r2SCAN+rVV10 predicts that KYO2 in R-3m has a calculated density of 4.20 g/cc, a decomposition energy (negative if stable) of -154 meV per atom and an atomization energy per atom of 5.81 eV per atom.
r2SCAN+rVV10 predicts that monoclinic BiPd2 in No. 12 has a calculated density of 12.73 g/cc, an atomization energy per atom of 4.03 eV per atom and a DOS at the Fermi level of 0.514 per eV per atom.
r2SCAN predicts that monoclinic AlMgN3Sr2 in No. 14 has a formation energy from the elements of -1.05 eV per atom.
r2SCAN predicts that monoclinic Ca3La12N15Ni5 in No. 3 has a G of 52 GPa and a modulus of elasticity in tension of 137 GPa.
r2SCAN+U gives hexagonal AlCoFeIn2O7 in No. 186 a V/N of 11.5 Å3/atom.
r2SCAN gives hexagonal As5Ca3InW in No. 186 a calculated density of 4.56 g/cc, a decomposition energy (negative if stable) of 336 meV per atom, an atomization energy per atom of 3.64 eV per atom and a DOS at the Fermi level of 0.20 per eV per atom.
r2SCAN predicts that NiInC in P3 has a magnetic moment of 0.00 μB per atom.
r2SCAN+U predicts that orthorhombic CaFeO4Sc in No. 62 has a formation energy from the elements of -2.97 eV per atom.
r2SCAN gives monoclinic O5Si2Zn in No. 4 a theoretical band gap E_g of 3.89 eV.
r2SCAN+rVV10 gives YGaTiS5 in P-1 (no spin) a V/N of 21.4 Å3/atom.
r2SCAN gives LiCu2NbS4 in I-4 a formation energy from the elements of -0.90 eV per atom.
r2SCAN predicts that tetragonal La2MgSi2 in No. 127 (spin-paired calculation) has a V/N of 25.5 Å3/atom.
r2SCAN gives triclinic CoMoN3Sr in No. 2 a formation energy from the elements of -0.58 eV per atom.
r2SCAN gives HfZn3 in I4/mmm a V/N of 16.0 Å3/atom.
r2SCAN+U predicts that Mn2TaMoO6 in R3 has a formation energy from the elements of -2.43 eV per atom.
a photovoltaic cell's simulation (drift-diffusion, with G0W0's gap and AMSET on r2SCAN's bands) gives PbMg2O4 in Pmma (light: lamp, lifetime: 1, gap: G0W0, bands: semilocal) a power conversion efficiency under lamp illumination of 7.3 %, a V_oc under lamp light of 1.14 V, a short-circuit current density J_sc normalized to lamp irradiance of 85 mA/W and a FF (lamp illumination) of 76 %.